HfSiO4 (space group Cmmm); HSE06; theoretical band gap 3.61 eV; vs lab value: HfSiO4 (amorphous): band gap 6.0 eV